A neutral Al vacancy in Sc2AlN3 (space group P-3m1) (24-atom cell, from the pure elements) was studied in PET-OMat-S (machine-learned potential), where its defect formation enthalpy ΔH$_f$ equals 7.8 eV.
A neutral O vacancy (VO) (site 3 of 3) in monoclinic TiSi$_2$O$_6$ (space group No. 5) (36-atom cell, from the pure elements) was studied in PBE, where its defect formation enthalpy ΔH$_f$ equals 5.5 eV.
A neutral Ge-on-Si antisite (GeSi) (site 3 of 3) in triclinic ordered Sn$_{0.25}$Si$_{0.25}$Ge$_{0.5}$ (space group No. 1) (24-atom cell, from the pure elements) was studied in LAK (remark: doubtful: it includes the strain energy of another functional's geometry), where its defect formation enthalpy ΔH$_f$ equals -0.1 eV.
Neutral interstitial O (O$_{\mathrm{i}}$) in rhombohedral HfNbC$_2$ (space group No. 166) (28-atom cell, from the pure elements) was studied in r2SCAN, where its defect formation enthalpy ΔH$_f$ equals 1.1 eV.